{"compound": "Pd4Pt4Bi (301)", "space_group": "I4/mmm, No. 139", "method": "r2SCAN meta-GGA", "work function [eV]": 5.13}
{"compound": "Zr9O2N4 (10-13)", "space_group": "P-3c1, No. 165", "method": "r2SCAN meta-GGA", "work function [eV]": 2.80}
{"compound": "Y5Ge3C", "space_group": "P63/mcm", "system": "(11-20) surface", "method": "DFT (PBEsol)", "work function [eV]": 3.92}
{"compound": "antiperovskite La3AlN (110)", "method": "r2SCAN meta-GGA", "work function [eV]": 2.14}
{"compound": "Rh12Pt2As7", "space_group": "R-3", "system": "(3-1-21) surface", "method": "r2SCAN meta-GGA", "work function [eV]": 4.74}
{"compound": "Cu2NiAl (114)", "space_group": "I4/mmm, No. 139", "system": "non-spin-polarized", "method": "DFT (PBEsol)", "work function [eV]": 4.69}
{"compound": "Ni4Pt7 (01-3)", "space_group": "P-1, No. 2", "method": "r2SCAN meta-GGA", "work function [eV]": 5.31}
{"compound": "Zr6C5As2", "space_group": "P-3m1", "system": "(0001) surface", "method": "r2SCAN meta-GGA", "work function [eV]": 5.88}
{"compound": "SrIr2P2", "space_group": "P3221", "system": "(10-12) surface", "method": "r2SCAN meta-GGA", "work function [eV]": 4.20}
{"compound": "Zr2Fe3Ni (11-26)", "space_group": "R-3m, No. 166", "method": "r2SCAN meta-GGA", "work function [eV]": 3.67}
{"compound": "Ti6TaRu7", "space_group": "R-3", "system": "(3-1-21) surface", "method": "r2SCAN meta-GGA", "work function [eV]": 3.71}
{"compound": "ZrAl2Sn", "space_group": "I4/mmm", "system": "(111) surface", "method": "r2SCAN meta-GGA", "work function [eV]": 4.13}
{"compound": "LaCoAl (001)", "space_group": "C2/m, No. 12", "system": "non-spin-polarized", "method": "r2SCAN meta-GGA", "work function [eV]": 2.48}
{"compound": "Pt5AlSi (001)", "space_group": "P4/mmm, No. 123", "method": "r2SCAN meta-GGA", "work function [eV]": 5.06}
{"compound": "Mg2Sn5Te8 (0001)", "space_group": "P-3m1, No. 164", "method": "r2SCAN meta-GGA", "work function [eV]": 6.17}
{"compound": "Ni3B (011)", "space_group": "Pnma, No. 62", "system": "non-spin-polarized", "method": "r2SCAN+rVV10", "work function [eV]": 4.89}
{"compound": "BaCu2Ga (11-26)", "space_group": "R-3m, No. 166", "method": "DFT (PBEsol)", "work function [eV]": 3.02}
{"compound": "Hf5Zr4N10 (0001)", "space_group": "P63/mmc, No. 194", "method": "r2SCAN meta-GGA", "work function [eV]": 5.79}
{"compound": "Sr3NiCu2 (010)", "space_group": "Pnma, No. 62", "system": "non-spin-polarized", "method": "r2SCAN meta-GGA", "work function [eV]": 2.73}
{"compound": "Ni5Ir2Zn (100)", "space_group": "P4/mmm, No. 123", "method": "r2SCAN meta-GGA", "work function [eV]": 4.66}
{"compound": "Rb2Ir2PtGe3", "space_group": "Cmcm", "system": "(010) surface", "method": "r2SCAN meta-GGA", "work function [eV]": 1.50}
{"compound": "Fe2PdCu (100)", "space_group": "P4mm, No. 99", "method": "r2SCAN meta-GGA", "work function [eV]": 4.20}
{"compound": "Pd2HfGa (21-30)", "space_group": "P63/mmc, No. 194", "method": "DFT (PBEsol)", "work function [eV]": 4.28}
{"compound": "Ti3SbN (110)", "space_group": "Pm-3m, No. 221", "method": "r2SCAN meta-GGA", "work function [eV]": 3.16}